We ran r2SCAN on Zn5HgS3Te3 (P3m1) (on the lattice of Cd5HgS3Te3) and found that its mean NN distance is 2.618 Å and its average distance from the Zn site to its 4 nearest neighbors is 2.697 Å.
We ran PBE on rhombohedral Al3GaO6 (R3, #146) (+2.25% shear strain between [1-100] and [11-20]) and found that its mean NN distance is 1.881 Å, its shortest Ga nearest-neighbour distance is 1.920 Å and its distance from Ga to its farthest first-shell neighbor is 2.129 Å.
When rhombohedral AuSScTe (R3m, #160) (on the lattice of AuAlSTe) is calculated with PBE+D3(BJ), the mean NN distance is 2.505 Å and the average Sc-site bond length (first coordination sphere) is 2.385 Å.
When TaVO5 (P2/m) (on the lattice of TaNbO5) is calculated with PBEsol, the mean NN distance is 1.858 Å and the average distance from the V site to its 6 nearest neighbors is 1.974 Å.
When monoclinic Al2AsGa2P3 (Pm, #6) (+1.6% uniaxial strain along [100], other dimensions held) is calculated with PBEsol, the mean NN distance is 2.381 Å, the shortest Ga nearest-neighbour distance is 2.374 Å and the distance from Ga to its farthest first-shell neighbor is 2.471 Å.
We ran PBEsol on monoclinic Hg3K2S8Si2 (C2, #5) (on the lattice of K2Hg3Ge2S8) and found that its mean NN distance is 2.333 Å and its average distance from the Si site to its 4 nearest neighbors is 2.143 Å.
When monoclinic CaMnSSe (Cm, #8) (+1.6% uniaxial strain along [100], other dimensions held) is calculated with PBEsol, the mean NN distance is 2.668 Å, the shortest Se nearest-neighbour distance is 2.680 Å and the distance from Se to its farthest first-shell neighbor is 2.919 Å.
We ran PBEsol on zinc-blende InAs (F-43m) (-4.5% biaxial strain in the (001) plane, other dimensions held) and found that its mean NN distance is 2.559 Å, its shortest As nearest-neighbour distance is 2.559 Å and its distance from As to its farthest first-shell neighbor is 2.559 Å.
When Hg2Cd3S2Se3 (Cm) (on the lattice of Hg2Zn3S2Se3) is calculated with PBEsol, the mean NN distance is 2.458 Å and the average distance from the Cd site to its 4 nearest neighbors is 2.483 Å.
When tetragonal BaMoO2S (P4/mmm, #123) (on the lattice of SrMoO2S) is calculated with PBEsol, the mean NN distance is 2.237 Å and the average distance from the Ba site to its 12 nearest neighbors is 3.025 Å.
When a sheet of WTaS4 is calculated with PBE, the mean NN distance is 2.436 Å, the vertical height h between the lowest and highest atoms is 3.138 Å, the a is 3.272 Å, the b is 5.685 Å and the average distance from the Ta site to its 6 nearest neighbors is 2.466 Å.
When orthorhombic NiPtSi2 (Pmn21, #31) (+1.12% shear strain between [010] and [100]) is calculated with PBE, the mean NN distance is 2.365 Å, the shortest Pt nearest-neighbour distance is 2.362 Å and the distance from Pt to its farthest first-shell neighbor is 2.836 Å.
When trigonal NiPdPt (P3m1, #156) (on the lattice of CoPtNi) is calculated with PBEsol, the mean NN distance is 2.486 Å and the average distance from the Pd site to its 12 nearest neighbors is 2.606 Å.
When monoclinic AsNbP3W (Cm, #8) (+2.4% biaxial strain in the (001) plane, other dimensions held) is calculated with PBEsol, the mean NN distance is 2.484 Å, the shortest As nearest-neighbour distance is 2.630 Å and the distance from As to its farthest first-shell neighbor is 2.916 Å.
When BiAsSb6Se12 (Pm) (+1% biaxial strain in the (001) plane, other dimensions held) is calculated with PBE+D3(BJ), the mean NN distance is 2.798 Å, the shortest Bi nearest-neighbour distance is 2.908 Å and the distance from Bi to its farthest first-shell neighbor is 2.979 Å.
When trigonal C3HfSi2 (P3m1, #156) (on the lattice of GeSi2C3) is calculated with PBE, the mean NN distance is 1.768 Å and the average distance from the Hf site to its 3 nearest neighbors is 2.006 Å.
When tetragonal AlGaInN3 (I4mm, #107) (on the lattice of ScInGaN3) is calculated with PBE, the mean NN distance is 2.064 Å and the average distance from the Al site to its 6 nearest neighbors is 2.206 Å.
We ran PBEsol on Nb3Ta3Al2 (R32) (on the lattice of Nb3Mo3Al2) and found that its mean NN distance is 2.587 Å and its average distance from the Ta site to its 14 nearest neighbors is 2.921 Å.
When tetragonal CNVZr (P4/mmm, #123) (on the lattice of ZrNbCN) is calculated with PBEsol, the mean NN distance is 2.244 Å and the average distance from the V site to its 6 nearest neighbors is 2.253 Å.
When NaAgCl2 (P4/mmm) (+2.4% biaxial strain in the (110) plane, other dimensions held) is calculated with PBEsol, the mean NN distance is 2.752 Å, the shortest Na nearest-neighbour distance is 2.752 Å and the distance from Na to its farthest first-shell neighbor is 2.818 Å.
When Al4AsP3 (P-43m) (+1.5% biaxial strain in the (111) plane, other dimensions held) is calculated with PBEsol, the mean NN distance is 2.402 Å, the shortest As nearest-neighbour distance is 2.448 Å and the distance from As to its farthest first-shell neighbor is 2.462 Å.
We ran r2SCAN on orthorhombic PtSi2Zr (Pmma, #51) (on the lattice of TiPtSi2) and found that its mean NN distance is 2.499 Å and its average distance from the Zr site to its 10 nearest neighbors is 2.771 Å.
We ran PBE on tetragonal O8Ti3V (P-4m2, #115) (+3% uniaxial strain along [001], other dimensions held) and found that its mean NN distance is 1.948 Å, its shortest O nearest-neighbour distance is 1.937 Å and its distance from O to its farthest first-shell neighbor is 2.044 Å.
We ran PBE+D3(BJ) on SO6I2 (C2/c) (+2.25% shear strain between [010] and [100]) and found that its mean NN distance is 1.720 Å, its shortest I nearest-neighbour distance is 1.995 Å and its distance from I to its farthest first-shell neighbor is 2.018 Å.